Calculated properties

* a shorted capacitor of polar (Pca21) Hf0.5Zr0.5O2 (111) between Pt(111) electrodes, 6 cation planes thick, ordered alloy, fcc Pt strained to fit the film, abrupt single-domain model, polarization counted from cubic fluorite, with 1/2 N added for each outermost cation at its top interface, polarized toward the top interface: LDA on r2SCAN+rVV10 geometries (remark: not checked against measurements; an electrode reconstructed; an electrode reconstructed in the reference capacitor; includes any change in the interface's reconstruction) energy of the N-enriched interface relative to the stoichiometric one (N₂ reservoir at 0 K, no corrections) 0.62 eV per N added